compound, symmetry, case, theory, remark, net magnetic moment [μB/atom], measured
VNbTe5, Amm2, -, DFT-PBEsol, -, 0.29, -
GdC2, I4/mmm, -, DFT-PBEsol, not the ground state, 2.30, -
trigonal MnNbAs2, "P-3m1, No. 164", +2% biaxial strain in the (0001) plane, DFT-PBE, doubtful: it relaxed to a cell whose proportions differ from the given one's by over 8%, 0.89, -
monoclinic Fe2Ni, "C2/m, No. 12", +0.5% biaxial strain in the (001) plane, DFT-PBEsol, -, 1.80, -
rutile FeF2, -, +1.12% shear strain between [110] and [001], r2SCAN+rVV10, -, 0.00, "FeF2 (amorphous): saturation moment per atom = 1.3 μB (film, approximate; saturated at high field, below 21 K, magnetization)"
tetragonal HfMoTi2O8, "P422, No. 89", -, hybrid DFT (HSE06), -, 0.17, -
hexagonal WVS2Te2, "P-6m2, No. 187", on the lattice of WMoS2Te2, DFT-PBE, -, 0.16, -
MnFePtNi, Pmmm, -0.8% biaxial strain in the (001) plane, DFT-PBEsol, -, 0.00, -